Calculations on the CNb₂S MAX phase(112̄0) surface (6.5 Å film) with GGA-PBEsol yield a surface energy of 2.24 J/m². With r2SCAN+rVV10, we obtain for the FeB-type titanium monosilicide(100) surface [No. 62] (13.1 Å film) a surface energy of 2.71 J/m². With PET-OMat-S (machine-learned potential), we obtain for the rhombohedral Pb₅Se₄Te(112̄0) surface [No. 166] (8.7 Å film) a surface energy of 0.22 J/m². With PET-MAD-S 1.6 (machine-learned potential), we obtain for the tetragonal BCu₂GaS₄(100) surface [No. 82] (10.2 Å film) a surface energy of 1.08 J/m². Calculations on the orthorhombic Cu₄Pt(001) surface [No. 71] (13.0 Å film) with GGA-PBEsol yield a surface energy of 2.05 J/m². With MACE-MPA-0 (machine-learned potential), we obtain for the rhombohedral CSeY₂(112̄0) surface [No. 166] (3.7 Å film) a surface energy of 1.02 J/m². Calculations on the (110) surface of InN [F-43m] (3.5 Å film) with PET-OMAD-S (machine-learned potential) yield a surface energy of 1.23 J/m². Calculations on the hexagonal N₃NbTa₂(101̄0) surface [No. 190] (13.6 Å film) with DFT-LDA (remark: doubtful: it includes the strain energy of another functional's geometry) yield a surface energy of 3.68 J/m². Calculations on the rhombohedral CdO₂Zn(112̄0) surface [No. 160] (3.4 Å film) with PET-OMat-S (machine-learned potential) yield a surface energy of 0.52 J/m². With PET-OMat-S (machine-learned potential), we obtain for the (112̄0) face of trigonal magnesium silicon arsenide (MgSiAs₂) [No. 156] (8.0 Å film) a surface energy of 0.26 J/m². Calculations on the alpha-PbO2-type titania(100) surface (9.1 Å film) with GGA-PBEsol yield a surface energy of 1.30 J/m². When TiO2 (rutile, P42/mnm) is measured, the mean surface energy is 2.2 J/m² (surface enthalpy). With GGA-PBEsol, we obtain for the (100) surface of Ga4AlPAs4 [I-4m2] (8.0 Å film) a surface energy of 0.74 J/m². Calculations on the rhombohedral AlBSb₂(112̄0) surface [No. 160] (4.0 Å film) with GGA-PBE yield a surface energy of 0.38 J/m². Calculations on the C40 vanadium disilicide(0001) surface [No. 181] (4.2 Å film) with GGA-PBEsol (remark: doubtful: it includes the strain energy of another functional's geometry) yield a surface energy of 2.45 J/m². With GGA-PBE, we obtain for the orthorhombic In₂SSe(100) surface [No. 31] (6.1 Å film) a surface energy of 0.49 J/m². With DFT-LDA, we obtain for the (001) face of orthorhombic nickel monosilicide (NiSi) [No. 59] (18.7 Å film) (remark: doubtful: it includes the strain energy of another functional's geometry) a surface energy of 2.22 J/m². Calculations on the alpha-potassium hydrogen fluoride(100) surface (13.7 Å film) with GGA-PBE (remark: doubtful: it includes the strain energy of another functional's geometry) yield a surface energy of 0.27 J/m². With GGA-PBE, we obtain for the B2 AlPt(110) surface [No. 221] (19.7 Å film) a surface energy of 0.97 J/m². With MACE-MPA-0 (machine-learned potential), we obtain for the tetragonal O₄SiSn(110) surface [No. 141] (9.3 Å film) a surface energy of 0.96 J/m². Calculations on the ottemannite tin sesquisulfide(010) surface [No. 62] (7.6 Å film) with PET-OMat-S (machine-learned potential) yield a surface energy of 0.20 J/m². With GGA-PBEsol, we obtain for the rhombohedral AlCTa₂(112̄0) surface [No. 166] (7.7 Å film) a surface energy of 2.80 J/m². Calculations on the cubic Be₃Mn(111) surface [No. 221] (11.2 Å film) with r²SCAN (remark: doubtful: it includes the strain energy of another functional's geometry) yield a surface energy of 2.78 J/m². Calculations on the orthorhombic Ge₂NiPt(100) surface [No. 31] (3.6 Å film) with GGA-PBEsol yield a surface energy of 1.16 J/m². With MACE-MPA-0 (machine-learned potential), we obtain for the monoclinic Al₅CoNi(010) surface [No. 8] (7.0 Å film) a surface energy of 1.24 J/m².